Simulation summary

Within RPBE//r2SCAN+rVV10, the ligand transfer F* + B(CH3)3 → CH3* + BF(CH3)2, which hands CH3 to a top Zr atom (originally bonded to 6 F) on beta-ZrF4 (-111) (in-plane supercell area: 1.80 nm2) (remark: not checked against measurements) is found to have an adsorption energy of the reactant in the initial state, negative when bound of 0.27 eV, a reaction energy at infinite separation of both reactants and products of 0.96 eV, a reaction energy to the adsorbed products, referenced to the separated reactants, excluding desorption of 1.34 eV and a ΔE_des of the gaseous product of -0.38 eV.
Within RPBE, a single Mn adatom on Ag(111) under 3% of biaxial compression (remark: the same calculation in r2SCAN+rVV10 missed its lab check on metal adatoms) is found to have an Ead, free-atom reference (negative for exothermic adsorption) of -1.306 eV.
Within optB88-vdW//rev-vdW-DF2, HCO adsorbed on the Ru(0001) surface precovered with 5.9 × 10^14 Cl atoms/cm² (periodic surface cell of 1.02 square nanometres) (remark: the same calculation in rev-vdW-DF2 missed its lab check on clean surfaces; an adsorbed state may be short-lived) is found to have a change in adsorption energy relative to the clean surface (positive = weaker binding) of 0.15 eV.
Within ωB97M-V/SMD//B3LYP-D4, the aqueous cleavage of the Ge-Si bond of GeH2(SiH3)-SiH3 (a cluster model of SiGe) by water (helped by ethylenediamine) (3 further explicit waters, etchant at 1 mol/L, direct path with no adduct) (remark: this method missed its lab check) is found to have a ΔE_elec of the product complex vs. separated reactants of -14.0 kJ mol⁻¹.
Within RPBE, a single Mn adatom on bare NiSi(010), in the setting Pnma, whose b is the shortest axis (remark: the same calculation in r2SCAN+rVV10 missed its lab check on metal adatoms; the thin slab distorts; the surface is metastable, as it has a lower form) is found to have an Ead, free-atom reference (negative for exothermic adsorption) of -3.407 eV.
A freestanding 1.13 nm (11-20) film of MoP [P-6m2] (slab of 7 atomic layers, ordered F adlayer (5.6 atoms/nm²) on the top surface, 300 K, transport along [1-100]) was studied in PBEsol + non-self-consistent spin-orbit coupling on rescaled r2SCAN geometries (remark: not checked against measurements; functionals differ widely on its moments), where its ballistic Landauer conductance per width equals 3.09 G₀/nm, its G_ballistic/A equals 0.213 ×10¹⁵ S/m², its ballistic conductance per area normalized to the bulk value equals 0.344, its CRTA conductivity divided by the bulk value at identical τ equals 0.0879 and its G_bal/G_bal,clean along the same crystal direction equals 0.906.
polar orthorhombic (Pca21) Hf0.5Zr0.5O2 with Y on 12.5% of the cation sites and F on 6.25% of the anion sites (stress-free, one Hf14Zr14Y4O60F4 SQS, homogeneous ferroelectric reversal, oxygen shifting across the cation planes via the Pbcm phase) was studied in DFT-LDA (remark: the same calculation in r2SCAN+rVV10 missed its lab check; real films switch at far lower fields), where its forward intrinsic coercive field (maximum-slope estimate from the switching path) equals 17.2 MV/cm and its intrinsic coercive field from the maximum slope of the switching path, backward equals 17.0 MV/cm.
An O atom (neighbours Ga at 1.84 Å (which has 4 O), Ga at 1.88 Å (3 O), Zn at 1.97 Å (4 O); 3.0 Å from the defect) at an O vacancy holding one H (charge 0; as H on metal; the missing O was bonded to 1 Ga and 3 Zn; nearest metals Zn at 1.6 Å, Ga at 1.8 Å, Zn at 2.2 Å, Zn at 2.7 Å and Zn at 3.5 Å) in amorphous In-Ga-Zn oxide (In:Ga:Zn = 1:3:6) was studied in LAK on r2SCAN geometries (remark: a learned potential made the glass; this form is never the stable one in HSE06), where its s-orbital spin population in the atom's PAW sphere equals 0.005 electrons and its l = 1 projected spin population in the atom's PAW augmentation sphere equals 0.040 electrons.
nitrogen vacancy near the HfO2/GaN(0001) interface (0.9 Å into the GaN from interface 2, the N face, (000-1), of GaN against HfO2, total charge +2, reaction: H in the N vacancy → the vacancy + H on a nearby anion) was studied in HISS + transition-state theory with a kT/h prefactor (remark: one path at one site in one model; not checked against measurements), where its log10(kf/s⁻¹) with zero-point energy correction at 125 °C equals -16.6 and its log10(kf/s⁻¹) with zero-point energy correction at 400 °C equals -4.3.
A Ta–Si defect pair (TaHf–SiHf) in ZrHfO4 [Pc] (polar orthorhombic phase, Hf and Zr in alternate (001) planes, charge 0, spin 1/2, about C1 symmetry, nucleus: O with 1 Ta at 2.06 Å, 1 Hf at 2.12 Å and 1 Zr at 2.13 Å, 2.06 Å from the atom with the most spin) was studied in r2SCAN on HSE06 geometries (remark: this charge is never the stable one; in a test radical the isotropic part was over 25% off the all-electron value), where its isotropic hyperfine parameter a for ¹⁷O equals 0.23 MHz and its anisotropic part b of the ¹⁷O hyperfine interaction (A∥ = a_iso + 2b) equals -2.52 MHz.
Within HSE, interstitial Al in β-Ga2O3 [C2/m] (charge +3) is found to have a shortest Al–O distance around Al (×2) of 1.79 Å, a force constant k of the Al–O stretch (2 nearest O atoms) of 11.8 eV/Å², an Al–O distance (3rd nearest O atom) of 1.83 Å, a k_stretch(Al–O) for the 3rd nearest O of 8.7 eV/Å², an interatomic distance r(Al–O) to the 4th closest O atom of 1.94 Å and a k_stretch(Al–O) for the 4th nearest O of 2.1 eV/Å².
Within HSE, a Co-on-Ti substitution (CoTi) in tetragonal TiSrO3 (charge -1, spin 2, about C1 symmetry, nucleus: Ti with 6 O at 1.87 to 2.04 Å, 3.88 Å from the atom with the most spin) (remark: hardly checked against measurements for such a metal; the ground state is unsure; some of the distortion may be the host's own) is found to have an isotropic hyperfine parameter a for ⁴⁷Ti of -1.59 MHz and a ⁴⁷Ti anisotropic hyperfine coupling b (A∥ = a + 2b) of -0.29 MHz.
An O atom (of a hydroxyl; neighbours Zn at 2.00 Å (which has 4 O), Zn at 2.00 Å (4 O), Zn at 2.20 Å (3 O); H at 0.994 Å; 0.99 Å from the defect) at interstitial H (charge -1; as a hydroxyl; nearest metals Zn at 2.3 Å, Zn at 2.3 Å, Zn at 2.4 Å, Zn at 2.6 Å and Zn at 2.9 Å) in a-Ga-Zn-O (cation ratio Ga:Zn = 1:5) was studied in HSE06 ΔSCF on r2SCAN geometries (remark: a learned potential made the glass; it may ionize in a larger cell; metals trap two of the electrons, and in HSE06 such forms are almost never as stable as charge +1; includes a lasting rearrangement of the glass; without the cell's charged background, about 0.2 eV higher per unit of positive charge), where its O 1s BE shift vs. mean O BE of the defect-free film equals 1.01 eV.
Within r2SCAN+rVV10, the reaction N-H* + AlMe3 → N-AlMe2* + CH4 (first ligand exchange) on GaN(10-10), with one NH2 on each top Ga and one H on each top N (0.99 nm² cell) is found to have a zero-point energy correction to the activation barrier from the adsorbed state of -0.13 eV, a ΔZPE (separated reactants → transition state) of -0.06 eV, a change in zero-point energy upon adsorption, before any reaction of 0.07 eV and a zero-point contribution to the reaction energy, with reactants and products each at infinite separation of -0.03 eV.
Within r2SCAN+rVV10//rev-vdW-DF2, the splitting of surface-bound N2O into surface-bound N2 and O on the iridium (111) surface already carrying 1.9 cyclopentadienyl ligands per square nanometer (periodic surface cell of 1.61 square nanometres) (remark: the same calculation in rev-vdW-DF2 missed its lab check on clean surfaces' barriers; the layer has a lower arrangement that the search missed; counts from the reactant's rearranged layer; the top may be too high, as its layer is in a higher form than the reactant's; the clean surface's cell may differ in width) is found to have an ETS(covered) − ETS(clean), both relative to the gas phase of -0.19 eV.
the reaction Si3H8* → SiH3SiH2SiH2* + H* on Ru/Si-terminated CsCl-type RuSi(110) precovered with 6.2 CO per nm² (0.97 nm² cell) was studied in optB88-vdW//rev-vdW-DF2 (remark: the same calculation in rev-vdW-DF2 missed its lab check on clean surfaces' barriers; it may split as it lands), where its activation energy from the adsorbed reactant equals 0.59 eV.